First-principles data

[r2SCAN] LiBa₃Ru₂O₉ in #63: C44 = 32.3 GPa, C55 = 34.4 GPa, C66 = 50.8 GPa
[r2SCAN] Y₂Au₃Al₆ in #189: C11 = 163 GPa, C12 = 63.6 GPa, C13 = 83.1 GPa, C33 = 121 GPa, C44 = 38.9 GPa